Computed values

| Formula | System | Theory | Nearest-neighbour Pd–Se distance, charge state -3 [Å] | Displacement of Pd from the lattice site in charge state -3 [Å] |
|---|---|---|---|---|
| alpha-diarsenic triselenide | Pd dopant on an As site (PdAs), on the 4e site with 3 Se neighbours at a mean 2.42 Å | HSE06 hybrid DFT | 2.40 | 1.18 |